Relaxed structures from a DFT study of Fe on Al's site in Al7BN8 (Cm)

They can include metastable forms and reference structures, such as a clean host or a free molecule. Learned potentials proposed many of the starting structures, and made any amorphous part.

A periodic cell (Al41B6FeN48, charge -3, atomic moments summing to 2.3 μB), relaxed in r2SCAN with forces of up to 0.37 eV/Å left:
96
Lattice="9.7657 0 0.0055 4.8829 -9.1373 0.0027 -0.0177 0 -10.5579" pbc="T T T"
Al 4.989 -6.076 -10.538
N 12.887 -6.109 -10.531
Al 9.873 -3.065 -10.534
N 8.005 -3.033 -10.535
N 2.878 -0.003 -10.451
Al 12.219 -7.626 -9.668
Al 2.47 -4.623 -9.666
Al 7.353 -4.52 -9.664
Al 7.336 -1.516 -9.671
N 5.475 -7.603 -9.615
Al 7.356 -7.619 -9.622
N 10.395 -7.563 -9.581
N 10.355 -4.613 -9.642
N 5.472 -4.527 -9.646
N 5.512 -1.577 -9.585
Al 2.474 -1.524 -9.624
N 10.357 -1.537 -9.612
Al 4.933 -7.597 -7.858
Al 9.836 -7.649 -7.872
Al 4.944 -4.56 -7.874
Al 9.827 -4.582 -7.87
Al 4.955 -1.491 -7.875
Al 9.815 -1.544 -7.855
N 7.905 -7.737 -7.768
N 12.793 -7.499 -7.777
N 3.022 -4.701 -7.809
N 7.905 -4.443 -7.806
N 7.909 -1.645 -7.781
N 3.024 -1.409 -7.77
N 5.525 -6.077 -6.998
Al 7.37 -6.083 -6.985
N 10.576 -6.098 -6.99
B 12.201 -6.113 -6.989
Al 2.486 -3.06 -6.987
N 10.407 -3.064 -6.994
N 5.693 -3.042 -6.992
B 7.318 -3.031 -6.991
N 0.803 -0.001 -7.018
B 2.447 -0.004 -6.992
Al 7.363 -0.003 -6.961
N 5.527 -0.001 -6.948
N 12.731 -6.105 -5.387
N 7.848 -3.039 -5.39
N 2.979 -0.003 -5.386
Al 4.863 -6.093 -5.28
N 8.013 -6.069 -5.269
N 3.13 -3.074 -5.272
Al 9.745 -3.05 -5.276
Al 0.113 -0.002 -5.257
Al 9.888 -6.105 -5.231
Al 5.005 -3.036 -5.233
Al 4.881 -0.002 -5.226
N 7.997 -0.003 -5.228
N 5.51 -7.586 -4.398
Al 7.383 -7.563 -4.378
N 5.49 -4.602 -4.358
Al 7.37 -4.595 -4.357
Al 2.488 -4.549 -4.36
N 10.373 -4.54 -4.353
Al 2.5 -1.579 -4.381
N 10.393 -1.555 -4.396
Al 12.236 -7.656 -4.307
N 10.347 -7.632 -4.303
N 5.465 -1.508 -4.306
Al 7.354 -1.488 -4.309
Al 5.049 -7.615 -2.59
N 7.835 -7.387 -2.564
Al 9.834 -4.603 -2.568
Al 4.951 -4.539 -2.572
N 2.951 -1.757 -2.568
Al 9.932 -1.527 -2.588
N 12.937 -7.692 -2.54
N 7.925 -4.674 -2.53
N 3.043 -4.471 -2.532
N 8.056 -1.456 -2.544
Al 9.796 -7.705 -2.419
Al 4.913 -1.438 -2.422
N 6.038 -0.001 -1.916
N 0.731 -0.002 -1.75
N 5.704 -6.06 -1.732
B 7.321 -6.085 -1.748
N 10.451 -6.093 -1.728
Al 12.288 -6.12 -1.708
B 2.437 -3.059 -1.749
N 10.588 -3.08 -1.728
N 5.569 -3.05 -1.731
Al 7.404 -3.024 -1.712
Al 2.628 -0.003 -1.7
B 7.484 0 -1.721
Fe 4.748 -0.005 -0.429
N 7.859 -6.074 -0.112
N 2.976 -3.069 -0.114
N 7.984 -0.003 -0.117
Al 9.768 -6.185 -0.013
Al 4.884 -2.957 -0.016
Al 0.107 -0.001 -0.009

A periodic cell (Al41B6FeN48, charge -3, atomic moments summing to 3.4 μB), relaxed in r2SCAN with forces of up to 0.26 eV/Å left:
96
Lattice="9.7657 0 0.0055 4.8829 -9.1373 0.0027 -0.0177 0 -10.5579" pbc="T T T"
Al 4.974 -6.08 -10.535
N 12.87 -6.11 -10.525
Al 9.859 -3.063 -10.531
N 7.989 -3.033 -10.529
N 2.893 -0.003 -10.499
Al 12.219 -7.625 -9.658
Al 7.337 -1.518 -9.662
N 5.473 -7.608 -9.624
Al 7.354 -7.623 -9.643
N 10.386 -7.56 -9.583
Al 2.471 -4.622 -9.648
N 10.356 -4.604 -9.634
N 5.472 -4.539 -9.637
Al 7.353 -4.522 -9.647
N 5.505 -1.581 -9.587
Al 2.471 -1.52 -9.645
N 10.355 -1.532 -9.621
Al 4.934 -7.6 -7.862
Al 9.833 -7.649 -7.864
Al 4.946 -4.569 -7.864
Al 9.829 -4.573 -7.86
Al 4.952 -1.492 -7.868
Al 9.816 -1.541 -7.858
N 7.905 -7.733 -7.797
N 12.793 -7.498 -7.778
N 3.026 -4.7 -7.796
N 7.909 -4.444 -7.795
N 7.91 -1.647 -7.782
N 3.024 -1.412 -7.799
N 5.532 -6.086 -6.995
Al 7.377 -6.097 -6.976
N 10.581 -6.09 -6.995
B 12.21 -6.106 -6.984
N 5.698 -3.05 -6.999
N 10.415 -3.055 -6.992
Al 2.494 -3.046 -6.979
B 7.328 -3.039 -6.987
N 0.798 -0.001 -7.033
B 2.448 -0.003 -7.014
Al 7.362 -0.004 -6.957
N 5.524 -0.002 -6.943
N 2.962 -0.003 -5.468
N 12.75 -6.095 -5.389
N 7.867 -3.049 -5.393
Al 4.883 -6.098 -5.271
N 8.016 -6.086 -5.254
N 3.134 -3.056 -5.257
Al 9.766 -3.043 -5.268
Al 0.141 -0.002 -5.258
Al 9.892 -6.093 -5.242
Al 5.01 -3.049 -5.246
Al 4.855 -0.002 -5.207
N 8.023 -0.003 -5.236
N 5.527 -7.589 -4.381
Al 7.374 -4.6 -4.351
Al 2.492 -4.542 -4.354
N 10.411 -1.551 -4.379
N 5.504 -1.528 -4.354
Al 12.26 -7.651 -4.328
Al 7.42 -7.607 -4.337
N 10.386 -7.614 -4.35
N 5.491 -4.601 -4.349
N 10.375 -4.54 -4.346
Al 2.537 -1.535 -4.34
Al 7.379 -1.493 -4.331
Al 5.042 -7.609 -2.582
Al 9.819 -4.619 -2.561
Al 4.937 -4.522 -2.564
Al 9.926 -1.532 -2.58
Al 9.762 -7.733 -2.541
N 12.916 -7.715 -2.534
N 7.833 -7.313 -2.498
N 7.908 -4.64 -2.518
N 3.028 -4.504 -2.52
N 2.951 -1.83 -2.502
Al 4.88 -1.41 -2.548
N 8.036 -1.432 -2.538
N 5.992 -0.004 -1.895
N 0.732 -0.001 -1.76
Al 2.64 -0.003 -1.767
N 10.416 -6.14 -1.731
Al 12.262 -6.143 -1.704
N 5.685 -6.039 -1.722
B 7.313 -6.046 -1.725
B 2.43 -3.097 -1.727
N 10.57 -3.1 -1.717
N 5.533 -3.001 -1.732
Al 7.378 -3 -1.707
B 7.472 -0.002 -1.732
Fe 4.82 0.001 -0.349
N 7.861 -6.059 -0.096
N 2.979 -3.083 -0.098
N 7.972 -0.003 -0.117
Al 9.768 -6.153 0.001
Al 4.884 -2.989 -0.001
Al 0.101 -0.002 -0.02

A periodic cell (Al41B6FeN48, charge -2, atomic moments summing to 3 μB), relaxed in r2SCAN with forces of up to 0.29 eV/Å left:
96
Lattice="9.7657 0 0.0055 4.8829 -9.1373 0.0027 -0.0177 0 -10.5579" pbc="T T T"
Al 4.989 -6.091 -10.536
N 12.886 -6.105 -10.531
Al 9.871 -3.056 -10.532
Al 4.876 -3.02 -10.545
N 8.001 -3.038 -10.537
N 2.896 -0.007 -10.456
Al 12.224 -7.618 -9.659
Al 2.474 -4.618 -9.659
Al 7.364 -4.529 -9.657
Al 7.327 -1.527 -9.667
N 5.469 -7.616 -9.615
Al 7.35 -7.628 -9.616
N 10.393 -7.544 -9.58
N 5.483 -4.554 -9.635
N 10.36 -4.602 -9.644
N 5.494 -1.596 -9.6
Al 2.464 -1.518 -9.614
N 10.349 -1.528 -9.614
Al 4.935 -7.601 -7.853
Al 9.835 -7.642 -7.868
Al 4.947 -4.573 -7.864
Al 9.831 -4.575 -7.867
Al 4.953 -1.499 -7.878
Al 9.814 -1.544 -7.851
N 7.907 -7.738 -7.77
N 12.795 -7.495 -7.779
N 3.025 -4.698 -7.805
N 7.911 -4.447 -7.804
N 7.906 -1.649 -7.789
N 3.026 -1.407 -7.769
N 5.53 -6.086 -6.99
Al 7.374 -6.087 -6.98
N 10.579 -6.092 -6.992
B 12.204 -6.109 -6.99
Al 2.489 -3.057 -6.98
N 10.412 -3.059 -6.99
N 5.697 -3.05 -7.003
B 7.323 -3.039 -6.999
N 0.807 -0.004 -7.015
B 2.447 -0.007 -6.994
N 5.531 -0.003 -6.967
Al 7.367 -0.003 -6.972
N 12.737 -6.1 -5.385
N 7.859 -3.047 -5.396
N 2.981 -0.002 -5.387
Al 9.765 -9.136 -5.252
Al 4.869 -6.093 -5.275
N 8.015 -6.076 -5.26
N 3.132 -3.062 -5.258
Al 5.008 -3.051 -5.255
Al 9.756 -3.05 -5.274
Al 0.122 -0.002 -5.256
Al 9.891 -6.099 -5.237
N 8.008 -0.002 -5.241
N 5.504 -7.587 -4.381
Al 7.379 -7.569 -4.375
N 5.493 -4.599 -4.351
Al 7.375 -4.597 -4.358
Al 2.491 -4.545 -4.36
Al 2.505 -1.564 -4.369
N 10.396 -1.554 -4.375
N 5.489 -1.514 -4.358
Al 12.242 -7.654 -4.332
N 10.355 -7.635 -4.32
N 10.377 -4.54 -4.349
Al 7.375 -1.496 -4.347
Al 5.01 -7.621 -2.586
N 7.866 -7.423 -2.552
Al 9.839 -4.588 -2.567
Al 4.956 -4.546 -2.567
Al 9.898 -1.517 -2.582
Al 9.811 -7.661 -2.476
N 12.886 -7.712 -2.536
N 7.924 -4.678 -2.524
N 3.047 -4.454 -2.525
N 3.021 -1.691 -2.537
Al 4.958 -1.493 -2.549
N 8.01 -1.441 -2.544
N 5.944 -0.027 -1.92
Al 7.468 -9.121 -1.675
N 5.707 -6.074 -1.734
B 7.33 -6.095 -1.731
N 10.446 -6.086 -1.724
Al 12.283 -6.108 -1.704
N 10.6 -3.057 -1.728
B 2.457 -3.05 -1.72
N 5.551 -3.037 -1.718
Al 7.396 -3.033 -1.706
N 0.706 0 -1.743
B 7.441 -0.013 -1.743
Fe 9.708 -9.079 -0.328
N 7.858 -6.083 -0.116
N 2.986 -3.057 -0.117
N 7.941 -0.006 -0.129
Al 9.767 -6.158 -0.004
Al 0.07 -0.003 -0.005

A periodic cell (Al41B6FeN48, charge -2, atomic moments summing to 4.1 μB), relaxed in r2SCAN with forces of up to 0.23 eV/Å left:
96
Lattice="9.7657 0 0.0055 4.8829 -9.1373 0.0027 -0.0177 0 -10.5579" pbc="T T T"
Al 4.979 -6.092 -10.54
N 12.874 -6.1 -10.532
Al 9.863 -3.05 -10.536
N 7.992 -3.042 -10.535
N 2.949 -0.003 -10.518
Al 12.228 -7.601 -9.656
Al 7.344 -1.542 -9.659
N 5.466 -7.623 -9.631
Al 7.348 -7.635 -9.646
N 10.376 -7.507 -9.596
Al 2.473 -4.615 -9.644
N 5.476 -4.559 -9.635
N 10.359 -4.583 -9.632
Al 7.355 -4.528 -9.642
N 5.492 -1.633 -9.6
Al 2.465 -1.509 -9.649
N 10.349 -1.518 -9.628
Al 4.935 -7.604 -7.863
Al 9.827 -7.633 -7.858
Al 4.947 -4.58 -7.86
Al 9.831 -4.561 -7.857
Al 4.944 -1.509 -7.861
Al 9.816 -1.538 -7.859
N 7.906 -7.734 -7.808
N 12.789 -7.493 -7.789
N 3.028 -4.696 -7.797
N 7.912 -4.448 -7.795
N 7.904 -1.651 -7.792
N 3.024 -1.41 -7.809
N 5.535 -6.094 -6.994
Al 7.378 -6.103 -6.972
N 10.583 -6.084 -7.003
B 12.213 -6.097 -6.99
N 5.7 -3.056 -7.006
Al 2.495 -3.041 -6.975
B 7.33 -3.048 -6.994
N 10.418 -3.046 -6.991
N 0.802 -0.001 -7.035
B 2.449 -0.003 -7.023
N 5.525 -0.002 -6.971
Al 7.365 -0.003 -6.969
N 2.963 -0.003 -5.478
N 12.757 -6.091 -5.396
N 7.874 -3.052 -5.399
Al 4.891 -6.103 -5.271
Al 9.896 -6.085 -5.252
Al 5.014 -3.056 -5.254
Al 9.774 -3.039 -5.268
Al 0.15 -0.002 -5.262
N 8.019 -6.099 -5.246
N 3.137 -3.044 -5.248
Al 4.856 -0.002 -5.229
N 8.031 -0.003 -5.25
N 5.529 -7.594 -4.365
N 10.399 -7.614 -4.373
Al 12.27 -7.647 -4.353
N 5.498 -4.603 -4.353
Al 7.381 -4.604 -4.356
Al 2.498 -4.538 -4.359
N 5.517 -1.526 -4.375
Al 7.388 -1.497 -4.356
N 10.412 -1.547 -4.363
Al 7.426 -7.623 -4.329
N 10.381 -4.538 -4.35
Al 2.542 -1.519 -4.332
Al 9.797 -7.689 -2.587
Al 5.003 -7.616 -2.581
Al 9.827 -4.605 -2.57
Al 4.946 -4.536 -2.573
Al 4.914 -1.452 -2.591
Al 9.888 -1.527 -2.579
N 12.868 -7.727 -2.535
N 7.88 -7.363 -2.463
N 7.915 -4.656 -2.519
N 3.034 -4.487 -2.52
N 2.997 -1.779 -2.467
N 7.988 -1.418 -2.537
Al 2.576 -0.003 -1.755
N 5.879 -0.002 -1.85
N 5.694 -6.059 -1.728
B 7.328 -6.057 -1.704
N 10.415 -6.129 -1.731
Al 12.261 -6.127 -1.706
B 2.445 -3.087 -1.705
N 10.578 -3.082 -1.724
N 5.532 -3.011 -1.732
Al 7.377 -3.016 -1.709
N 0.696 -0.002 -1.747
B 7.403 -0.004 -1.743
N 7.86 -6.066 -0.1
N 2.977 -3.077 -0.104
Fe 4.953 -0.001 -0.085
N 7.917 -0.003 -0.12
Al 9.761 -6.092 -0.004
Al 4.878 -3.05 -0.006
Al 0.052 -0.002 -0.016

A periodic cell (Al41B6FeN48, atomic moments summing to 4.5 μB), relaxed in r2SCAN with forces of up to 0.13 eV/Å left:
96
Lattice="9.7657 0 0.0055 4.8829 -9.1373 0.0027 -0.0177 0 -10.5579" pbc="T T T"
Al 5.001 -6.098 -10.538
N 12.893 -6.091 -10.537
N 8.008 -3.051 -10.538
Al 9.882 -3.044 -10.536
N 3.054 -0.003 -10.53
Fe 4.999 -0.002 -10.548
N 5.478 -7.641 -9.632
Al 7.355 -7.638 -9.634
Al 12.261 -7.583 -9.644
N 10.385 -7.53 -9.599
Al 2.483 -4.608 -9.648
N 5.486 -4.557 -9.636
N 10.369 -4.585 -9.633
Al 7.366 -4.537 -9.645
N 5.5 -1.612 -9.602
Al 7.376 -1.558 -9.647
Al 2.471 -1.505 -9.637
N 10.359 -1.501 -9.628
Al 4.945 -7.605 -7.854
Al 4.949 -4.585 -7.858
Al 9.832 -4.557 -7.855
N 7.912 -7.742 -7.796
Al 9.828 -7.622 -7.839
N 12.797 -7.492 -7.794
N 3.031 -4.696 -7.804
N 7.915 -4.447 -7.801
N 7.912 -1.653 -7.797
Al 4.946 -1.518 -7.841
Al 9.827 -1.536 -7.85
N 3.03 -1.402 -7.798
N 5.538 -6.095 -6.993
Al 7.378 -6.092 -6.979
N 10.586 -6.085 -7.008
B 12.215 -6.093 -6.994
Al 2.494 -3.051 -6.981
N 5.702 -3.055 -7.01
B 7.331 -3.051 -6.996
N 10.42 -3.046 -6.989
N 0.819 -0.001 -7.018
B 2.448 -0.005 -6.999
N 5.538 -0.001 -6.993
Al 7.379 -0.003 -6.981
N 12.745 -6.093 -5.396
N 7.861 -3.051 -5.399
N 2.981 -0.003 -5.4
Al 4.877 -6.095 -5.278
N 8.018 -6.093 -5.254
Al 9.894 -6.087 -5.255
Al 5.011 -3.055 -5.257
N 3.135 -3.05 -5.256
Al 9.76 -3.046 -5.274
Al 0.13 -0.002 -5.26
Al 4.88 -0.002 -5.277
N 8.019 -0.002 -5.255
N 5.501 -7.591 -4.36
Al 7.381 -7.585 -4.368
N 10.38 -7.636 -4.365
Al 12.261 -7.648 -4.368
N 5.497 -4.6 -4.355
Al 7.378 -4.604 -4.365
Al 2.496 -4.54 -4.368
N 10.38 -4.541 -4.353
Al 2.497 -1.558 -4.371
N 10.383 -1.55 -4.356
N 5.497 -1.505 -4.367
Al 7.378 -1.495 -4.371
Al 4.96 -7.625 -2.584
Al 9.842 -7.596 -2.588
Al 4.958 -4.563 -2.58
Al 9.84 -4.578 -2.577
Al 4.959 -1.545 -2.59
Al 9.843 -1.516 -2.58
N 12.814 -7.74 -2.526
N 7.926 -7.495 -2.519
N 7.923 -4.698 -2.519
N 3.041 -4.446 -2.522
N 3.042 -1.649 -2.523
N 7.931 -1.404 -2.529
N 5.748 -0.001 -1.814
N 5.712 -6.095 -1.738
B 7.34 -6.094 -1.716
N 10.429 -6.091 -1.715
Al 12.27 -6.097 -1.702
B 2.456 -3.05 -1.719
N 5.545 -3.05 -1.716
Al 7.387 -3.047 -1.704
N 10.594 -3.045 -1.734
N 0.654 -0.001 -1.723
Al 2.491 -0.003 -1.715
B 7.352 -0.003 -1.748
N 7.869 -6.095 -0.12
N 2.984 -3.05 -0.123
N 7.869 -0.003 -0.122
Al 9.766 -6.077 0
Al 4.881 -3.066 -0.001
Al 0.003 -0.003 -0.001

A periodic cell (Al41B6FeN48, charge +2, atomic moments summing to 0.9 μB), relaxed in r2SCAN with forces of up to 0.12 eV/Å left:
96
Lattice="9.7657 0 0.0055 4.8829 -9.1373 0.0027 -0.0177 0 -10.5579" pbc="T T T"
Al 5.003 -6.076 -10.531
N 12.89 -6.102 -10.533
Al 9.886 -3.065 -10.528
N 8.006 -3.041 -10.535
Al 0.073 -0.001 -10.537
N 3.112 -0.002 -10.491
N 10.36 -7.657 -9.665
Al 12.304 -7.602 -9.662
N 5.477 -1.484 -9.668
Al 7.42 -1.541 -9.664
N 5.497 -7.627 -9.63
Al 7.361 -7.599 -9.61
Al 2.482 -4.62 -9.638
N 10.365 -4.627 -9.63
N 5.482 -4.515 -9.634
Al 7.364 -4.523 -9.635
Al 2.478 -1.543 -9.612
N 10.379 -1.513 -9.627
Al 4.939 -4.578 -7.853
N 7.911 -7.736 -7.793
Al 4.949 -7.602 -7.847
Al 9.806 -7.642 -7.818
N 12.79 -7.507 -7.817
N 3.024 -4.711 -7.8
Al 9.822 -4.563 -7.849
N 7.907 -4.432 -7.797
N 7.906 -1.636 -7.821
Al 4.925 -1.5 -7.821
Al 9.831 -1.538 -7.844
N 3.03 -1.409 -7.796
N 5.534 -6.087 -6.997
Al 7.374 -6.078 -6.974
N 10.583 -6.108 -7.031
B 12.211 -6.097 -7.004
Al 2.49 -3.065 -6.978
N 10.416 -3.053 -6.994
N 5.7 -3.032 -7.033
B 7.328 -3.049 -7.006
N 0.819 -0.001 -7.02
B 2.438 -0.003 -6.993
N 5.533 -0.002 -6.979
Al 7.374 -0.004 -6.978
N 12.733 -6.108 -5.395
N 7.849 -3.037 -5.397
N 2.975 -0.003 -5.402
Al 4.866 -6.087 -5.285
N 8.028 -6.09 -5.258
Al 9.905 -6.096 -5.259
N 3.145 -3.053 -5.261
Al 9.749 -3.056 -5.282
Al 5.021 -3.046 -5.261
Al 0.122 -0.001 -5.265
Al 4.873 -0.002 -5.258
N 8.014 -0.003 -5.257
Al 12.268 -7.663 -4.36
N 5.487 -7.587 -4.37
Al 7.359 -7.575 -4.398
N 5.497 -4.595 -4.362
Al 7.378 -4.601 -4.372
Al 2.496 -4.543 -4.376
N 10.381 -4.547 -4.36
Al 2.475 -1.568 -4.401
N 10.369 -1.554 -4.368
Al 7.385 -1.481 -4.362
N 10.383 -7.648 -4.324
N 5.499 -1.493 -4.326
Al 5.052 -7.609 -2.583
Al 9.735 -7.526 -2.604
Al 4.958 -4.56 -2.591
Al 9.84 -4.581 -2.588
Al 4.851 -1.615 -2.605
Al 9.935 -1.532 -2.58
N 12.864 -7.797 -2.487
N 7.86 -7.449 -2.535
N 7.922 -4.679 -2.52
N 3.041 -4.466 -2.523
N 2.975 -1.696 -2.538
N 7.982 -1.349 -2.49
N 5.706 -6.067 -1.725
B 7.318 -6.064 -1.726
N 10.435 -6.102 -1.719
Al 12.278 -6.109 -1.697
B 2.434 -3.08 -1.729
N 10.588 -3.074 -1.722
N 5.551 -3.039 -1.721
Al 7.394 -3.035 -1.699
N 0.714 -0.002 -1.705
Al 2.561 -0.003 -1.734
N 5.235 -0.002 -1.671
B 7.85 -0.003 -1.727
N 7.944 -0.003 -0.173
N 7.864 -6.085 -0.116
N 2.98 -3.058 -0.119
Al 9.745 -6.078 -0.025
Al 4.861 -3.062 -0.027
Fe 4.96 -0.002 -0.003

A periodic cell (Al41B6FeN48, charge +2, atomic moments summing to 2.7 μB), relaxed in r2SCAN with forces of up to 0.12 eV/Å left:
96
Lattice="9.7657 0 0.0055 4.8829 -9.1373 0.0027 -0.0177 0 -10.5579" pbc="T T T"
Al 5.002 -6.075 -10.533
N 12.888 -6.105 -10.528
Al 9.885 -3.065 -10.529
N 8.004 -3.036 -10.532
Al 0.078 0 -10.544
N 3.1 -0.004 -10.521
Al 7.426 -1.537 -9.653
N 5.501 -7.628 -9.629
Al 7.364 -7.597 -9.606
N 10.372 -7.648 -9.619
Al 12.306 -7.601 -9.647
Al 2.484 -4.618 -9.638
N 10.366 -4.625 -9.63
N 5.484 -4.514 -9.636
Al 7.367 -4.524 -9.636
Al 2.478 -1.546 -9.61
N 5.487 -1.485 -9.637
N 10.38 -1.511 -9.627
Al 4.943 -4.577 -7.855
N 7.918 -7.737 -7.793
Al 4.954 -7.603 -7.843
Al 9.82 -7.638 -7.801
N 12.8 -7.506 -7.807
N 3.029 -4.711 -7.801
Al 9.827 -4.564 -7.849
N 7.912 -4.431 -7.799
N 7.914 -1.636 -7.813
Al 4.937 -1.496 -7.81
Al 9.836 -1.536 -7.84
N 3.037 -1.406 -7.798
N 5.538 -6.086 -6.997
Al 7.377 -6.075 -6.977
N 10.588 -6.101 -7.02
B 12.215 -6.094 -6.998
Al 2.493 -3.067 -6.982
N 10.419 -3.052 -6.993
N 5.705 -3.035 -7.031
B 7.331 -3.05 -7.003
N 0.824 0 -7.018
B 2.443 -0.002 -6.991
N 5.541 0 -6.966
Al 7.381 -0.002 -6.971
N 12.735 -6.106 -5.392
N 7.85 -3.039 -5.397
N 2.976 -0.004 -5.399
Al 4.866 -6.086 -5.285
N 8.027 -6.087 -5.261
Al 9.904 -6.091 -5.255
N 3.144 -3.057 -5.265
Al 5.021 -3.052 -5.264
Al 9.747 -3.057 -5.281
Al 0.12 -0.001 -5.263
Al 4.876 -0.003 -5.251
N 8.015 -0.003 -5.25
Al 12.269 -7.661 -4.356
N 5.485 -7.585 -4.374
Al 7.354 -7.571 -4.405
N 5.496 -4.597 -4.361
Al 7.377 -4.6 -4.37
Al 2.495 -4.544 -4.373
N 10.379 -4.545 -4.355
Al 2.468 -1.573 -4.41
N 10.365 -1.555 -4.373
Al 7.384 -1.483 -4.36
N 10.384 -7.643 -4.33
N 5.5 -1.502 -4.338
Al 5.053 -7.609 -2.586
Al 9.72 -7.531 -2.617
Al 4.955 -4.56 -2.588
Al 9.836 -4.585 -2.583
N 2.957 -1.712 -2.551
Al 4.831 -1.62 -2.628
Al 9.936 -1.534 -2.584
N 12.865 -7.797 -2.486
N 7.846 -7.438 -2.545
N 7.919 -4.677 -2.518
N 3.037 -4.471 -2.521
N 7.983 -1.348 -2.488
Al 2.568 -0.007 -1.759
N 5.702 -6.066 -1.724
B 7.315 -6.064 -1.731
N 10.43 -6.113 -1.72
Al 12.274 -6.115 -1.694
B 2.429 -3.082 -1.736
N 10.583 -3.077 -1.721
N 5.547 -3.031 -1.727
Al 7.39 -3.03 -1.699
N 0.716 -0.002 -1.713
N 5.16 -0.014 -1.726
B 7.857 -0.003 -1.727
N 7.945 -0.001 -0.171
N 7.867 -6.089 -0.115
N 2.983 -3.054 -0.12
Fe 9.839 -9.133 -0.007
Al 9.752 -6.086 -0.02
Al 4.867 -3.055 -0.029

A periodic cell (Al41B6FeN48, charge +3, atomic moments summing to 1.8 μB), relaxed in r2SCAN with forces of up to 0.43 eV/Å left:
96
Lattice="9.7657 0 0.0055 4.8829 -9.1373 0.0027 -0.0177 0 -10.5579" pbc="T T T"
Al 9.963 -9.122 -10.528
N 7.992 -9.048 -10.471
Al 9.849 -6.101 -10.499
N 12.963 -6.1 -10.538
N 8.006 -3.071 -10.54
Al 9.885 -3.061 -10.525
N 7.908 -6.121 -10.381
N 5.613 -7.633 -9.628
Fe 7.447 -7.555 -9.594
N 10.465 -7.599 -9.64
Al 12.33 -7.596 -9.643
Al 2.518 -4.612 -9.633
N 10.398 -4.591 -9.612
N 5.495 -4.54 -9.637
Al 7.359 -1.565 -9.643
Al 2.448 -1.491 -9.585
N 5.456 -1.543 -9.627
N 10.356 -1.498 -9.613
Al 7.352 -4.465 -9.547
N 8.012 -7.482 -7.998
Al 9.971 -7.585 -7.88
Al 4.944 -4.595 -7.853
Al 5.004 -7.654 -7.799
N 12.867 -7.547 -7.809
N 3.043 -4.729 -7.785
Al 9.839 -4.556 -7.841
N 7.918 -4.369 -7.76
N 7.887 -1.657 -7.797
Al 9.783 -1.585 -7.848
Al 4.947 -1.52 -7.837
N 2.99 -1.43 -7.722
N 10.394 -9.124 -7.002
N 5.548 -6.111 -6.996
N 10.612 -6.078 -7.004
B 12.236 -6.061 -6.963
Al 7.362 -5.97 -6.993
N 5.68 -3.052 -7.011
N 10.415 -3.061 -6.97
B 7.324 -3.023 -6.986
N 0.845 -0.094 -6.969
Al 7.369 -0.018 -6.983
Al 2.479 -3.132 -6.94
B 2.312 -0.435 -6.778
N 12.728 -6.106 -5.393
N 7.845 -3.042 -5.393
N 2.939 -0.099 -5.434
Al 4.856 -6.106 -5.28
N 8.009 -6.126 -5.299
Al 9.887 -6.108 -5.26
Al 4.988 -3.062 -5.255
Al 9.742 -3.061 -5.256
Al 4.869 -0.034 -5.287
N 7.981 -0.024 -5.253
N 3.113 -3.077 -5.224
Al 0.07 -0.041 -5.219
Al 7.334 -7.631 -4.469
N 10.335 -7.664 -4.366
Al 12.223 -7.667 -4.376
N 5.471 -7.617 -4.38
N 5.483 -4.613 -4.372
Al 7.356 -4.601 -4.434
N 5.466 -1.516 -4.353
Al 7.345 -1.507 -4.355
Al 2.466 -4.563 -4.347
N 10.352 -4.566 -4.347
Al 2.469 -1.621 -4.3
N 10.363 -1.571 -4.325
Al 4.906 -7.661 -2.611
Al 9.833 -7.599 -2.588
N 7.875 -7.457 -2.592
N 7.882 -4.76 -2.568
Al 9.835 -4.604 -2.574
Al 4.915 -4.532 -2.61
Al 4.948 -1.54 -2.572
Al 9.813 -1.531 -2.56
N 12.773 -7.759 -2.526
N 3.014 -4.446 -2.5
N 3.027 -1.625 -2.469
N 7.899 -1.414 -2.511
B 7.213 -6.104 -2.197
N 5.726 -6.103 -1.825
N 5.529 -9.135 -1.711
Al 7.349 -9.098 -1.719
N 10.562 -9.136 -1.736
N 10.404 -6.105 -1.684
Al 12.262 -6.107 -1.692
N 5.523 -3.058 -1.711
Al 7.355 -3.07 -1.703
N 10.567 -3.059 -1.72
B 2.427 -3.048 -1.695
B 7.336 -0.012 -1.744
N 2.972 -3.017 -0.086
N 7.883 -0.015 -0.114
Al 5.087 -6.058 -0.03
Al 4.871 -3.04 0.003
Al 9.77 -0.042 -0.006
